DFT results

Calculations on Ba2LaRu3O12 (space group C2/m) with r2SCAN meta-GGA yield a d_NN(Ru–O) of 1.73 Å, a d_NN(La–O) of 2.48 Å and a d_NN(Ba–O) of 2.51 Å.

With r2SCAN meta-GGA, we obtain for rhombohedral In₈Ga₆Sn (space group R3̄, rhombohedral) a Ga–Ga nearest-neighbor distance of 2.80 Å, a d_NN(In–Ga) of 2.87 Å, a d_NN(In–Sn) of 3.09 Å and an In–In nearest-neighbor distance of 3.12 Å.

With r2SCAN meta-GGA, we obtain for MgZn12 (space group I4/mmm) a Zn–Zn nearest-neighbor distance of 2.55 Å and a d_NN(Mg–Zn) of 3.07 Å.

Calculations on Na2HgPdF8 (space group P2/m) with r2SCAN meta-GGA yield a d_NN(Pd–F) of 1.91 Å, a d_NN(Hg–F) of 2.03 Å and a d_NN(Na–F) of 2.29 Å.

Calculations on orthorhombic PuSb₂ (space group Cmce, orthorhombic) with r2SCAN+rVV10 yield a Sb–Sb nearest-neighbor distance of 2.87 Å and a d_NN(Pu–Sb) of 3.13 Å.

With r2SCAN meta-GGA, we obtain for Sr8Ag2Zn (space group Cm) a d_NN(Sr–Ag) of 3.23 Å and a d_NN(Sr–Zn) of 3.32 Å.

With r2SCAN meta-GGA, we obtain for rhombohedral CsIr(PO₄)₂ (space group R3̄, rhombohedral) a d_NN(P–O) of 1.49 Å, a d_NN(Ir–O) of 1.95 Å and a d_NN(Cs–O) of 3.12 Å.

With r2SCAN+U+rVV10, we obtain for monoclinic AgCuBr₄ (space group C2/c, monoclinic) a d_NN(Cu–Br) of 2.40 Å and a d_NN(Ag–Br) of 2.57 Å.

Calculations on Ta3SeI7 (space group P63mc) with r2SCAN+rVV10 yield a d_NN(Ta–Se) of 2.53 Å and a d_NN(Ta–I) of 2.73 Å.

Calculations on monoclinic MgSnSiO₅ (space group C2/c, monoclinic) with r2SCAN meta-GGA yield a d_NN(Si–O) of 1.63 Å, a d_NN(Mg–O) of 1.98 Å and a d_NN(Sn–O) of 2.00 Å.

With r2SCAN+rVV10, we obtain for monoclinic K₂NaNpCl₆ (space group P2₁/c, monoclinic) a d_NN(Np–Cl) of 2.73 Å, a d_NN(Na–Cl) of 2.74 Å and a d_NN(K–Cl) of 3.10 Å.

Calculations on Ca2YMoO6 (space group P21/c) with r2SCAN+U yield a d_NN(Mo–O) of 1.92 Å, a d_NN(Y–O) of 2.22 Å and a d_NN(Ca–O) of 2.31 Å.

With r2SCAN meta-GGA, we obtain for La6Rh2IrPt (space group R3) a d_NN(La–Ir) of 2.88 Å, a d_NN(La–Rh) of 2.90 Å and a d_NN(La–Pt) of 2.96 Å.

With r2SCAN+rVV10, we obtain for monoclinic Ba₄Pt (space group P2/m, monoclinic) a d_NN(Ba–Pt) of 3.07 Å.

With r2SCAN meta-GGA, we obtain for tetragonal TiNi₂Rh (space group P4/mmm, tetragonal) a Ni–Ni nearest-neighbor distance of 2.56 Å and a d_NN(Ti–Rh) of 2.56 Å.

With r2SCAN meta-GGA, we obtain for orthorhombic Ni₂Pt₃Cu₃ (space group Immm, orthorhombic) a d_NN(Ni–Pt) of 2.53 Å, a d_NN(Ni–Cu) of 2.55 Å and a d_NN(Pt–Cu) of 2.62 Å.

With r2SCAN meta-GGA, we obtain for tetragonal SrScGa₂ (space group P4/mmm, tetragonal) a Ga–Ga nearest-neighbor distance of 2.78 Å, a d_NN(Sc–Ga) of 2.91 Å and a d_NN(Sr–Ga) of 3.36 Å.

Calculations on Y2ZnSi2 (space group C2/m) with r2SCAN meta-GGA yield a Si–Si nearest-neighbor distance of 2.32 Å, a d_NN(Zn–Si) of 2.40 Å, a d_NN(Y–Si) of 2.92 Å and a d_NN(Y–Zn) of 2.98 Å.

Calculations on triclinic C₁₀H₁₀CaO₈S₂ (space group P1̄, triclinic) with r2SCAN+rVV10 yield a d_NN(H–O) of 0.97 Å, a d_NN(H–C) of 1.08 Å, a C–C nearest-neighbor distance of 1.37 Å, a d_NN(O–S) of 1.45 Å and a d_NN(Ca–O) of 2.30 Å.

Calculations on hexagonal LaYIn₆ (space group P6̄m2, hexagonal) with r2SCAN meta-GGA yield an In–In nearest-neighbor distance of 3.13 Å, a d_NN(Y–In) of 3.29 Å and a d_NN(La–In) of 3.34 Å.

With r2SCAN meta-GGA, we obtain for tetragonal Dy₂AlGe₂ (space group P4/mbm, tetragonal) a Ge–Ge nearest-neighbor distance of 2.53 Å, a d_NN(Al–Ge) of 2.73 Å and a d_NN(Dy–Ge) of 2.88 Å.

Calculations on monoclinic Sr₃Cu₂Ge₄ (space group C2/m, monoclinic) with r2SCAN meta-GGA yield a d_NN(Cu–Ge) of 2.38 Å, a d_NN(Sr–Cu) of 3.32 Å and a d_NN(Sr–Ge) of 3.32 Å.

Calculations on rhombohedral La₂CoGaO₆ (space group R3̄, rhombohedral) with r2SCAN+U yield a d_NN(Co–O) of 1.92 Å, a d_NN(Ga–O) of 1.96 Å and a d_NN(La–O) of 2.44 Å.

With r2SCAN meta-GGA, we obtain for tetragonal BaCa₂MgRh (space group P4/mmm, tetragonal) a d_NN(Mg–Rh) of 2.68 Å, a d_NN(Ca–Rh) of 2.77 Å and a d_NN(Ba–Ca) of 3.86 Å.